Simulation summary

[r2SCAN] single Ir interstitial in bond-switching amorphous SiO₂ of ordinary density, charge 0, mean over cells (remark: not checked against measurements; the glass is a bond-switching model): barrier to migrate 10 Å from its lowest site = 2.21 eV
[collision-limit rate theory on ωB97M-V//ωB97X-D3(BJ)] homogeneous gas-phase protolytic reaction between ZrF₄ and H₂O₂ producing Zr(OOH)F₃ and HF (remark: this method missed its lab check on rates; no saddle was found, and the real rate may be far lower): log10 of an upper bound on the reaction probability per collision (100 °C, high-pressure limit) = -4.1, log10 of an upper bound on the reaction probability per collision (200 °C, high-pressure limit) = -3.2, log10 of an upper bound on the reaction probability per collision (300 °C, high-pressure limit) = -2.7, log10 of an upper bound on the reaction probability per collision (400 °C, high-pressure limit) = -2.3
[HSE06 (partly with r2SCAN force constants) + T-matrix and Boltzmann transport] rutile GeO2 [P42/mnm], interstitial Al, charge +3, no free-carrier scattering, averaged over directions (remark: the same calculation in r2SCAN missed its lab check on dopants that give free carriers; the defect's scattering is probably a little low): threshold defect concentration (lowering the lattice thermal conductivity at 300 K by 10%) = 1.2e+19 cm⁻³, threshold defect concentration (lowering the lattice thermal conductivity at 300 K by 50%) = 1.8e+20 cm⁻³
[PBEsol] perovskite SrZrO3 with 1 Ca for Zr and 1 O vacancy in 8 formula units, lowest arrangement found, stress-free, space group P1, pseudocubic axes a ≤ b ≤ c (remark: the same calculation in r2SCAN+rVV10 missed its lab check; the cell is polar, so this may be a frozen ferroelectric's response): soft-mode frequency along a = 38 cm-1, soft-mode frequency along b = 52 cm-1, soft-mode frequency along c = 202 cm-1, soft-mode share of the ionic permittivity along a = 0.34, soft-mode share of the ionic permittivity along b = 0.11, soft-mode share of the ionic permittivity along c = 0.07
[transition-state theory on HSE06-D3(BJ)//r2SCAN+rVV10] clean InAs(001)-β2(2×4), reaction Zn(CH3)2(g) → ZnCH3* + CH3* (dissociative adsorption; ZnCH3 goes to the As atom and CH3 to the In atom) at a threefold atom at the trench's edge and the dimer atom that it bears (bare In and bare As), 2.96 nm² cell (remark: r2SCAN+rVV10 missed its lab check on barriers): log10 of the rate of crossing the barrier in s⁻¹ (from the gas at 1 Torr, per free site, 550 °C) = 4.5, log10 of the rate of crossing the barrier in s⁻¹ (from the gas at 1 Torr, per free site, 700 °C) = 4.1, log10 of the rate constant of crossing the barrier in s⁻¹ (from the adsorbed state, 400 °C) = 9.2, log10 of the rate constant of crossing the barrier in s⁻¹ (from the adsorbed state, 550 °C) = 9.9, log10 of the rate constant of crossing the barrier in s⁻¹ (from the adsorbed state, 700 °C) = 10.3
[rev-vdW-DF2] OH-terminated α-cristobalite SiO₂(101) with 4.9 single Si-OH groups per nm², band of the bend of OH bonded to Hf and Si (mixed with the Si-O stretch of O bonded to Hf and Si; 2 modes per cell) at the reacting site after the step O-HfBr3* + NH3 → O-HfBr2(NH2)* + HBr (earlier: HfBr4 binds at O-H and loses Br as HBr), 1.6 nm² cell (remark: not checked against measurements; the product may have lower forms): infrared intensity (per cell, field normal to the surface) = 500 km/mol
[PBEsol on HSE06 geometries] wurtzite gallium nitride, Ir on the Ga site (IrGa), charge 0, spin 1, about Cs symmetry, nucleus: Ga with 4 N at 1.93 to 1.96 Å, 3.2 Å from the atom with the most spin: quadrupole coupling eQVzz/h of ⁶⁹Ga = 3.36 MHz, net spin on the atom (in its Voronoi cell) = 0.005 electrons
[LDA + Kubo-Greenwood on PBEsol geometries] a-Ni₇₂Al₁₈N₁₀, melt-quenched, begun with parallel moments, atoms at rest (remark: the same calculation in PBEsol missed its lab check on glasses; a learned potential made the glass): residual resistivity of one spin channel alone (spin parallel to the starting moments) = 250 μΩ cm, residual resistivity of one spin channel alone (spin antiparallel to the starting moments) = 250 μΩ cm